Compound; Symmetry; Method; Elastic Debye temperature [K]
Al2InGaAsSb3; Amm2; GGA-PBEsol; 253.4
KLiSe; Pnma; PET-OMAD-S (machine-learned potential); 269.4
ordered TaGe₀.₂₅Sn₀.₇₅; Cmmm, no. 65; GGA-PBEsol; 225.1
In5AsSb4; R3m; GGA-PBEsol; 199.2
PbSbO₂F; P2₁/m, no. 11; GGA-PBEsol; 193.0
La₂S₂Te; Immm, no. 71; GGA-PBEsol; 177.4
TiMoSiGe; Pmm2, no. 25; GGA-PBEsol; 481.7
VMoSiGe; Pmm2, no. 25; GGA-PBEsol; 384.6
ZnYSn₂; P4/mmm, no. 123; GGA-PBEsol; 227.9
VPd₂Ni₂; C2/m, no. 12; GGA-PBEsol; 400.5
RbLi2ScSb2; P-3m1; SG4; 245.1
Zr₂TiAu; P4/mmm, no. 123; HISS; 323.5
LaYMn₂Os₂P₄; C222, no. 21; GGA-PBEsol; 430.1
TiRuNi₂; P4/mmm, no. 123; GGA-PBEsol; 491.9
SrLaCuGa; F4̄3m, no. 216; GGA-PBEsol; 225.4
CoCu₃Al₂; Cmmm, no. 65; GGA-PBEsol; 427.5
RbLa₂TlSe₄; P6̄m2, no. 187; GGA-PBEsol; 189.7
YZn₃Ni₂; Cmmm, no. 65; HSE06 hybrid DFT; 335.8
Y₄AsP₂Te; Cmmm, no. 65; HSE06 hybrid DFT; 373.2
InB₃P₃Sb; P3m1, no. 156; GGA-PBEsol; 475.0
orthorhombic yttrium indium oxide; -; SevenNet-0 (machine-learned potential); 407.2
Ti₂ZnGe₃; Amm2, no. 38; HSE06 hybrid DFT; 453.2
CdB2SiO6; R-3; GGA-PBEsol; 663.0
Cu₂B₂SSe₃; C2, no. 5; GGA-PBEsol; 421.2